a-InGaZnO4, O atom (neighbours Ga at 1.85 Å (which has 4 O), Zn at 1.87 Å (3 O), In at 2.27 Å (6 O), In at 2.39 Å (6 O); 3.02 Å from the defect) at an O vacancy (charge 0; the missing O was bonded to 2 Ga and 1 Zn; nearest metals Ga at 1.6 Å, Ga at 1.6 Å, Zn at 2.0 Å, Zn at 3.8 Å and In at 3.8 Å), broadening width 1 eV, energies corrected to reproduce the experimental peak in ZnO by r2SCAN with a full core hole (remark: such values missed their lab check; a learned potential made the glass) → E_peak (O K-edge XAS, peak 5 of 5) 546.8 eV